| Crystal | Space group | Case | Functional | Remark | Result |
|---|---|---|---|---|---|
| Ti substituting for Al at the Σ5 (310)[001] symmetric tilt grain boundary in L12 Al3Sc | - | 1.89 solute atoms per nm² | r2SCAN meta-GGA | - | shortest Ti-Al distance 2.64 Å; shortest Ti-Sc distance 3.09 Å; expansion normal to the boundary, relative to the clean one 0.03 Å |
| hydroxylated monoclinic HfO2(-111), with 2.3 terminal OH and 2.3 bridging OH per nm² | - | intact adsorbed InMe3, coverage 0.76 per nm² | r2SCAN on r2SCAN+rVV10 geometries | - | shift of the vacuum level by the adsorbate (relative to the adsorbate-free surface) -0.23 eV |
| clean C54 TiSi₂(001) surface | - | N atom (bonded to C and N, and to Ti of the surface) of intact adsorbed benzotriazole, surface concentration Γ = 0.64 nm⁻² | PBEsol ΔSCF on r2SCAN+rVV10 geometries | not checked against measurements; the thin slab distorts; the surface is metastable, as it has a lower form | core-level N 1s binding-energy shift (relative to N bonded to N and C in gaseous benzotriazole, after adding the adsorbate-free surface's work function) -2.20 eV |
| Al(CH3CH(CH2)CH3)3I adsorbed on Al-terminated Al3Ta(110) | - | - | RPBE//rev-vdW-DF2 | the same calculation in rev-vdW-DF2 missed its lab check | formation energy (against Al(s), CH4(g), HI(g) and H2(g)) 8.48 eV |
| SiGe (F-43m) with P on 0.926% of the Ge sites (2.2×10²⁰ cm⁻³) | - | ordered alloy, periodic array of neutral dopants, at the undoped r2SCAN lattice, no spin-orbit coupling | LAK on r2SCAN geometries | not checked against measurements | Fermi level above the conduction band edge (undoped host with as many electrons in jellium) 0.103 eV |
| NbNiSi | Pnma | r2SCAN-optimized geometry with lattice parameters b < a < c | r2SCAN meta-GGA | - | ballistic conductance per area (across the (001) plane) 0.402 ×10¹⁵ S/m²; ballistic conductance per area (across the (100) plane) 0.506 ×10¹⁵ S/m²; ballistic conductance per area (across the (010) plane) 0.345 ×10¹⁵ S/m²; ballistic conductance per area (across the (110) plane) 0.380 ×10¹⁵ S/m²; ballistic conductance per area (across the (101) plane) 0.464 ×10¹⁵ S/m²; ballistic conductance per area (across the (011) plane) 0.365 ×10¹⁵ S/m² |
| hafnon (hafnium silicate) | - | Al_Si defect | r2SCAN meta-GGA | - | unpaired electrons (charge 0) 1; unpaired electrons (charge -1) 0.0 |
| gas-phase DI channel e⁻ + SiO₂ → 2e⁻ + SiO⁺ + O | - | - | PBE0-D3(BJ)//ωB97X-D3(BJ) | not checked against measurements | thermochemical threshold energy at 0 K 15.70 eV |
| gas-phase dissociative electron attachment e⁻ + InMe(SiMe3) → In(SiMe3)⁻ + CH3 | - | - | CCSD(T)//ωB97X-D3(BJ) | not checked against measurements | thermochemical threshold energy at 0 K 0.73 eV |
| aqueous C6H20N4²⁺ | - | singlet, protonated at amine N ×2; ligand, in any protonation state: triethylenetetramine | ωB97M-V/SMD//B3LYP-D4 with no outer waters | - | intrinsic atomic orbital charge on the most negative donor atom -0.68 e; intrinsic atomic orbital charge on the most positive H 0.378 e |
| gas-phase dissociative electron attachment e⁻ + SnCl4(NMe3) → SnCl3(NMe3)⁻ (as loosely held pieces) + Cl | - | - | r2SCAN-D4//ωB97X-D3(BJ) | not checked against measurements | thermochemical threshold energy at 0 K 0.07 eV |
| amorphous Ta₂O₅ surface bearing 4.7 OH groups per nm² | - | bis(ethylcyclopentadienyl)ruthenium adsorbed, 1.27 nm² periodic slab model | r2SCAN+rVV10 | one patch of a glass that a learned potential made; the slab has a lower form | shortest distance from the molecule's Ru to the surface's H 2.55 Å; net Bader charge of the adsorbed molecule 0.08 e |
| SrPt3Al2 | P6/mmm | - | r2SCAN + spin-orbit coupling | not checked against measurements; the lattice has imaginary phonons at 295 K in one or more functionals | Fermi surface area summed over both spins 17.0 Å⁻²; mean Fermi velocity 9.92 ×10⁵ m/s; density of states at the Fermi level 0.224 states/(eV atom) |
| alpha-alumina | R-3c | vanadium substitutional on Al, defect conc. 1E20/cm3, q = -1, 3 unpaired e⁻, excl. free-carrier scattering | HSE06 (partly with r2SCAN force constants) + T-matrix and Boltzmann transport | the same calculation in r2SCAN missed its lab check on dopants that give free carriers; the defect's scattering is probably a little low; leaves out scattering by the defect's spin or reorientation | mean phonon-defect scattering rate (2 THz) 0.25 ns⁻¹; mean phonon-defect scattering rate (3 THz) 1.4 ns⁻¹; mean phonon-defect scattering rate (4 THz) 5.3 ns⁻¹; mean phonon-defect scattering rate (6 THz) 51 ns⁻¹; mean phonon-defect scattering rate (8 THz) 87 ns⁻¹; mean phonon-defect scattering rate (12 THz) 100 ns⁻¹ |
| bare NiSi (010) substrate (Pnma axes, b < a, c) | - | C atom (in CH3AlCl; bonded to 3 H and Al) of reacted AlMe2Cl (split into CH3AlCl (on Ni and Si) and CH3 (on Si)), surface concentration Γ = 0.89 nm⁻² | r2SCAN ΔSCF on r2SCAN+rVV10 geometries | not checked against measurements; the thin slab distorts; the surface is metastable, as it has a lower form; other products may be lower | core-level C 1s binding-energy shift (relative to C bonded to 3 H and Al in gaseous AlMe2Cl, after adding the adsorbate-free surface's work function) -1.83 eV; initial-state part of the C 1s shift (relative to C bonded to 3 H and Al in gaseous AlMe2Cl, after adding the adsorbate-free surface's work function) 0.11 eV; final-state (screening) part of the C 1s shift (relative to C bonded to 3 H and Al in gaseous AlMe2Cl, after adding the adsorbate-free surface's work function) -1.94 eV |
| PtAl2 | Fm-3m | Al on Pt's site paired with one Pt vacancy | r2SCAN meta-GGA | not checked against measurements | binding energy (positive if they attract) (Pt vacancy and Al on Pt's site) -0.07 eV |